Calculated properties

Mo(CO)6 adsorbed on a full inhibitor layer of hexanethiol (bound by HexSH + OH* → C6H13S* + H2O; 4.5 per nm²), less one molecule per cell, on a-Al2O3 with a surface OH coverage of 7.2 per nm² (1.11 nm² cell) was studied in transition-state theory on r2SCAN+rVV10 (remark: not checked against measurements; one patch of a glass that a learned potential made; the slab has a lower form; with estimated vibrations), where its activation energy of non-dissociative desorption at 250 °C (Arrhenius) equals 0.44 eV, its log10(ν_des / s⁻¹) for desorption of the intact molecule at 250 °C equals 16.4, its lg(k_des/s⁻¹), molecular desorption, T = 150 °C equals 11.2, its lg(k_des/s⁻¹), molecular desorption, T = 250 °C equals 12.2 and its lg(k_des/s⁻¹), molecular desorption, T = 350 °C equals 12.9. Within HSE06, B substituting for Si neighboring a vacancy on the O sublattice (B_Si–V_O) in low quartz (silicon(IV) oxide) (in its lowest form at each charge) (remark: its two charges lie on unlike sites or axes; not checked against measurements) is found to have a donor level (+/0) above Ev of 4.69 eV, a pressure coefficient of ε(+1/0) − EV of 22 meV/GPa and a pressure coefficient of the depth of the (+1/0) charge transition level below the conduction band edge of 83 meV/GPa. the oxidative addition reaction RhCl3 + HCl → RhHCl4 in the gas phase was studied in PW6B95-D3(BJ)//ωB97X-D3(BJ) (remark: the same calculation in ωB97M-V missed its lab check on transition metals' reaction enthalpies; a ground state's spin is unsure; a species has a lower, rearranged form), where its H(products) − H(reactants) at 298 K equals 60.5 kJ mol⁻¹. the (1 1 -2 12)[1-100] symmetric tilt grain boundary in hcp Ru was studied in r2SCAN + Landauer transport (remark: this method missed its lab check; may not be converged), where its AR equals 0.674 fΩ m², its 1 − T̄ (T̄ = mean electron transmission probability) equals 53.8 % and its area-normalized Landauer conductance equals 0.7981 ×10¹⁵ S/m². Within r2SCAN, tetragonal Hf0.5Zr0.5O2 (P42/nmc) (clamped to the polar phase's (101) plane at -2% biaxial strain, in its own lowest orientation, one quasi-random Hf16Zr16O64 cell) (remark: not checked against measurements) is found to have a short lattice constant of the pseudocubic cell of 4.950 Å, an intermediate pseudo-cubic cell parameter of 5.104 Å and a largest of the three pseudocubic cell lengths of 5.234 Å. a single Zn adatom on suspended graphene containing a H-passivated divacancy, one H on each of its 4 edge atoms (at the transition state for passing through) was studied in r2SCAN+rVV10, where its out-of-plane distance from the center plane of the sheet equals 0.74 Å, its QTAIM charge of Zn equals 0.85 e, its atomic moment of zinc by Hirshfeld analysis equals 0.00 μB, its N↑ − N↓ equals 0 μB, its minimum Zn–C distance equals 2.00 Å and its sheet deformation energy equals 2.25 eV. the gas-phase dissociative electron attachment e⁻ + TiCp(OMe)3 → TiCp(OMe)2 + OCH3⁻ was studied in r2SCAN-D4//ωB97X-D3(BJ) (remark: not checked against measurements), where its thermochemical onset at 0 K equals 2.25 eV. Within r2SCAN, an O atom (neighbours Ga at 1.89 Å (which has 4 O), Zn at 2.02 Å (4 O), In at 2.24 Å (6 O), In at 2.35 Å (5 O); 3.54 Å from the defect) at an O vacancy holding one H (charge +1; as H on metal; the missing O was bonded to 3 In and 1 Zn; nearest metals Zn at 1.6 Å, In at 2.1 Å, In at 2.6 Å, Zn at 3.0 Å and In at 3.0 Å) in amorphous In-Ga-Zn-O (In:Ga:Zn = 5:1:3) (remark: such values missed their lab check; a learned potential made the glass; the sign means little, as η is near 1) is found to have an oxygen-17 quadrupolar coupling C_Q of 1.27 MHz and a ηQ of 0.80. Within CCSD(T)//ωB97X-D3(BJ) (ωB97X-V for some structures), the gas-phase oxidative addition Ru(C6H6) + H2 → RuH2(C6H6) (remark: the same calculation in ωB97M-V missed its lab check on activation energies; DFT didn't confirm the whole path; a large T1 diagnostic; its basis overbinds saddles with such heavy atoms, so the barrier is probably too low) is found to have a relative enthalpy of the triplet transition state for step 2 of 2 at 298 K (separated reactants = 0) of -54.5 kJ mol⁻¹. The initial uptake of TaCl5 after the inhibitor (dimethylamino)trimethylsilane (100 Pa; a layer with a one-molecule gap in each cell wherever it stays, which leaves SiOCH with none) on pristine Cu(111) against a methylated amorphous SiO2 model of SiOCH bearing 2.8 Si-CH3 and 1.4 OH groups per nm² (precursor at 10 Pa) was studied in transition-state theory on optB88-vdW//r2SCAN+rVV10 (no better than guessing on published processes) (remark: r2SCAN+rVV10 missed its lab check on sticking probabilities; first steps on ideal surfaces, not a film's selectivity; one patch of a glass that a learned potential made; the limits are for a further step that takes 1 s or no time; the slab may have a lower form; this approach missed its lab check on selectivity), where its lower bound on log10(r_uptake on Cu(111) / r_uptake on SiOCH) at 250 °C equals -4.2, its lower bound on log10(r_uptake on Cu(111) / r_uptake on SiOCH) at 400 °C equals -6.0, its lower bound on log10(r_uptake on Cu(111) / r_uptake on SiOCH) at 550 °C equals -7.1, its upper limit of the log10 uptake-rate ratio Cu(111)/SiOCH at 250 °C equals 0.6, its upper limit of the log10 uptake-rate ratio Cu(111)/SiOCH at 400 °C equals 1.3 and its upper limit of the log10 uptake-rate ratio Cu(111)/SiOCH at 550 °C equals 1.6. Within RPBE, an Al adatom on Pd(111) (remark: the same calculation in r2SCAN+rVV10 missed its lab check on barriers; the slab's magnetism may be an artefact) is found to have a lowest-barrier direction's hop activation energy of 0.154 eV. Sn substituting for Ga (Sn_Ga) in hexagonal gallium mononitride (charge +1, no free-carrier scattering, 1e20 defects/cm³) was studied in HSE06 (partly with r2SCAN force constants) + T-matrix and Boltzmann transport (remark: the same calculation in r2SCAN missed its lab check on dopants that give free carriers; the defect's scattering is probably a little low), where its average inverse relaxation time for phonon-defect scattering at 1 THz (force-constant change ΔK only) equals 0.0046 ns⁻¹, its average inverse relaxation time for phonon-defect scattering at 1.5 THz (force-constant change ΔK only) equals 0.029 ns⁻¹, its average inverse relaxation time for phonon-defect scattering at 2 THz (force-constant change ΔK only) equals 0.11 ns⁻¹, its average inverse relaxation time for phonon-defect scattering at 3 THz (force-constant change ΔK only) equals 0.72 ns⁻¹, its average inverse relaxation time for phonon-defect scattering at 4 THz (force-constant change ΔK only) equals 5.5 ns⁻¹ and its average inverse relaxation time for phonon-defect scattering at 6 THz (force-constant change ΔK only) equals 10 ns⁻¹.